Calculated properties

## C12H10Cl2ZnN2O4 [P-1], +1.5% uniaxial strain along [100]
HSE06+D3 results
length of lattice vector a: 3.659 Å
lattice parameter b: 6.564 Å
cell length c: 13.97 Å
ρ: 1.937 g/cm^3
average distance from each atom to its closest neighbor: 1.254 Å
shortest O nearest-neighbour distance: 1.015 Å